First-principles data

the gas-phase reaction [GaEt3]2 → 2 GaEt3 by ωB97M-V//PBE0-D3(BJ) (remark: the dimer is a loose pair) -> ΔH_298K of dissociation 28.1 kJ mol⁻¹, Δ_rG (298 K, 1 bar) -30 kJ mol⁻¹, Δ_rG (500 K, 1 bar) -69 kJ mol⁻¹, Δ_rG (700 K, 1 bar) -107 kJ mol⁻¹